First-principles data

At the r2SCAN+rVV10 level, delafossite AgLuO2 (R-3m) shows a rigidity modulus of 31 GPa and a tensile modulus of 87 GPa.

According to PET-OMat, quasi-harmonic to first order (on a structure that the potential relaxed and DFT didn't), cubic VOsSb (F-43m) has an average linear thermal expansion coefficient at 300 K (machine-learning potential) of 7.9 10⁻⁶/K, a linear thermal expansivity α averaged over 300–1000 K with a machine-learned force field of 8.2 10⁻⁶/K, a Grüneisen γ (300 K, ML potential) of 1.91, a lattice thermal expansion coefficient (1/a)(da/dT) at 300 K with an ML potential of 7.9 10⁻⁶/K, a linear thermal expansion coefficient along the b axis at 300 K from a machine-learned potential of 7.9 10⁻⁶/K and a thermal expansion coefficient along the c axis at 300 K from a machine-learned potential of 7.9 10⁻⁶/K.

According to r2SCAN+rVV10, orthorhombic Ta4BC3 (Cmcm) has a magnetic moment of 0.0 Bohr magnetons per atom.

At the r²SCAN level, hexagonal Ti4HgInC2 (P-6m2) shows an E_f of -0.7 eV per atom.